Tersoff (force field) gives ordered Si0.25Ge0.75 in P3m1 a mixing enthalpy (reference states: Si and Ge, both in space group P63/mmc) of 6.955 meV per atom.